r2SCAN+rVV10 run on TaGaCs2Se4S (space group C2, No. 5) finished: ρ_calc = 5.12 g/cm³, energy relative to competing phases = 19 meV per atom, atomization energy per atom = 4.18 eV per atom
r2SCAN+rVV10 run on Sc2LiNaTe4 (space group P-3m1, No. 164) finished: ρ_calc = 4.84 g/cm³, energy relative to competing phases = 2 meV per atom, atomization energy per atom = 4.05 eV per atom
r2SCAN+rVV10 run on La2Se3 (space group Pnma) finished: ρ_calc = 6.10 g/cm³, energy relative to competing phases = -68 meV per atom; vs lab value: La2Se3 (cubic, I-43d): density 6.15 g/cm³
r²SCAN run on Fe3Ti2Si (space group P63/mmc, No. 194) finished: ρ_calc = 6.25 g/cm³, energy relative to competing phases = -46 meV per atom, atomization energy per atom = 5.16 eV per atom, electronic DOS g(EF) = 0.36 per eV per atom
GGA-PBEsol run on SrGeO3 (space group Ia-3, No. 206) finished: ρ_calc = 5.24 g/cm³, energy relative to competing phases = 93 meV per atom; vs lab value: SrGeO3 (triclinic, P-1): density 4.47 g/cm³ (direct density measurement)
r²SCAN run on Li2Sr3B26 (space group Cmmm) finished: ρ_calc = 3.06 g/cm³, energy relative to competing phases = 43 meV per atom, atomization energy per atom = 5.86 eV per atom
r²SCAN run on Zr10ON10 (space group P3) finished: ρ_calc = 6.83 g/cm³, energy relative to competing phases = 49 meV per atom, atomization energy per atom = 7.14 eV per atom, electronic DOS g(EF) = 0.23 per eV per atom
r²SCAN run on CrPb26Se27 (space group I4/mmm, No. 139) finished: ρ_calc = 7.99 g/cm³, energy relative to competing phases = 16 meV per atom, atomization energy per atom = 3.35 eV per atom
vdW-DF-cx run on Na2BaBi3ReO13 (space group P-3) finished: ρ_calc = 6.36 g/cm³, energy relative to competing phases = 39 meV per atom
r²SCAN run on Co6GeSi (space group P4/mmm, No. 123) finished: ρ_calc = 8.58 g/cm³, energy relative to competing phases = 15 meV per atom, atomization energy per atom = 4.74 eV per atom, electronic DOS g(EF) = 0.46 per eV per atom
r²SCAN run on InSc15Fe7MgS32 (space group R3m, No. 160) finished: ρ_calc = 3.17 g/cm³, atomization energy per atom = 5.10 eV per atom
r2SCAN+rVV10 run on GeSi8C9 (space group P3m1) finished: ρ_calc = 3.57 g/cm³, energy relative to competing phases = 45 meV per atom, atomization energy per atom = 6.46 eV per atom